First-principles data

Task: estimate the GGA-PBEsol result for Li2TeS3 (space group Cc).
Answer: orientationally averaged effective hole mass (harmonic average) 0.604 m_0

Task: estimate the HSE result for monoclinic SnSi2Ge3N8 (space group Pm).
Answer: orientationally averaged effective hole mass (harmonic average) 1.369 m_0, G_H 82.61 GPa, polycrystalline Young's modulus (Hill) 218.3 GPa, highest Γ-point phonon frequency of the simulation cell 1022 1/cm, mixing energy relative to SnSi5N8 and SnGe5N8 in the Pm structure -2.954 meV atom⁻¹ and polycrystalline Poisson's ratio ν (Hill average) 0.322

Q: What does SCAN+rVV10 give for orthorhombic SbInO3 (space group Pna21)?
A: The orientationally averaged effective hole mass (harmonic average) is 1.634 m_0.

Q: What does GGA-PBEsol give for monoclinic BeCdZnS3 (space group Cm)?
A: The orientationally averaged effective hole mass (harmonic average) is 0.454 m_0, the G_H is 33.72 GPa, the polycrystalline Young's modulus (Hill) is 88.23 GPa, the polycrystalline Poisson's ratio ν (Hill average) is 0.308 and the aggregate compressional wave velocity V_P is 5.416 km/s.

Task: estimate the GGA-PBEsol result for orthorhombic Rb3Li2I5 (space group Immm).
Answer: orientationally averaged effective hole mass (harmonic average) 0.822 m_0, G_H 7.44 GPa, polycrystalline Young's modulus (Hill) 19.05 GPa, polycrystalline Poisson's ratio ν (Hill average) 0.280 and aggregate compressional wave velocity V_P 2.443 km/s

Q: What does BLYP give for orthorhombic Li2MgBr3Cl (space group Amm2)?
A: The orientationally averaged effective hole mass (harmonic average) is 1.007 m_0.

Q: What does rVV10 give for Ge2SeTe (space group R3m)?
A: The orientationally averaged effective hole mass (harmonic average) is 0.314 m_0, the G_H is 11.51 GPa, the polycrystalline Young's modulus (Hill) is 30.63 GPa, the elastic constant C11 is 65.47 GPa and the elastic constant C12 is 27.46 GPa.

Task: estimate the LAK result for orthorhombic InAl4As3P2 (space group Imm2).
Answer: orientationally averaged effective hole mass (harmonic average) 0.361 m_0

Task: estimate the r²SCAN result for cubic Ba2AsTaO6 (space group Fm-3m).
Answer: orientationally averaged effective hole mass (harmonic average) 0.324 m_0

Q: What does vdW-DF-cx give for NaCaScF6 (space group P3) (remark: doubtful)?
A: The orientationally averaged effective hole mass (harmonic average) is 4.839 m_0.

Q: What does OFR2 give for trigonal Ti2Si3C5 (space group P3m1)?
A: The orientationally averaged effective hole mass (harmonic average) is 0.538 m_0.

Task: estimate the vdW-DF2 result for trigonal Li2PbF6 (lithium hexafluoroplumbate) (space group P-31m) (remark: doubtful).
Answer: orientationally averaged effective hole mass (harmonic average) 6.207 m_0

Task: estimate the r2SCAN+rVV10 result for Cd5SeTe4 (space group I-4).
Answer: orientationally averaged effective hole mass (harmonic average) 0.210 m_0

Q: What does SCAN+rVV10 give for orthorhombic AsInO3 (space group Pna21) (remark: doubtful)?
A: The orientationally averaged effective hole mass (harmonic average) is 1.683 m_0.

Q: What does SCAN give for cubic NbPtIn (space group F-43m) (remark: doubtful)?
A: The orientationally averaged effective hole mass (harmonic average) is 0.260 m_0.

Q: What does GGA-PBEsol give for rhombohedral Cu3NbSe3Te (space group R3m)?
A: The orientationally averaged effective hole mass (harmonic average) is 0.482 m_0, the G_H is 25.57 GPa, the polycrystalline Young's modulus (Hill) is 63.29 GPa, the elastic constant C11 is 69.71 GPa and the elastic constant C12 is 20.46 GPa.

Q: What does N12 give for TlGa3Te4S4 (space group P1) (remark: doubtful: the gap is so narrow that the bands may be inverted)?
A: The orientationally averaged effective hole mass (harmonic average) is 0.523 m_0.

Q: What does r²SCAN give for Sr7MgSi4 (space group P-43m)?
A: The orientationally averaged effective hole mass (harmonic average) is 0.772 m_0.

Q: What does rVV10 give for triclinic Li2AlGaS3Se (space group P1)?
A: The orientationally averaged effective hole mass (harmonic average) is 0.654 m_0 and the mixing energy relative to Li2Ga2S3Se and Li2Al2S3Se in the C2 structure is 0.682 meV atom⁻¹.

Task: estimate the PBEsol+U result for trigonal Ba2NiPdO6 (space group P-3m1).
Answer: orientationally averaged effective hole mass (harmonic average) 1.945 m_0 and highest Γ-point phonon frequency of the simulation cell 613.5 1/cm

Q: What does r²SCAN give for rhombohedral Hg2Zn3Se5 (space group R3m) (remark: doubtful: the gap is so narrow that the bands may be inverted)?
A: The orientationally averaged effective hole mass (harmonic average) is 0.109 m_0.

Q: What does TASK give for trigonal NaGaS2 (space group P-3m1)?
A: The orientationally averaged effective hole mass (harmonic average) is 0.605 m_0.

Task: estimate the r²SCAN result for cubic Tl2NaIrF6 (space group Fm-3m) (remark: doubtful).
Answer: orientationally averaged effective hole mass (harmonic average) 7.111 m_0

Task: estimate the GGA-PBEsol result for cubic HfPtSi (space group F-43m).
Answer: orientationally averaged effective hole mass (harmonic average) 0.437 m_0, G_H 71.40 GPa, polycrystalline Young's modulus (Hill) 188.8 GPa, energy difference ΔE with respect to the Pnma phase 122.2 meV atom⁻¹ and polycrystalline Poisson's ratio ν (Hill average) 0.322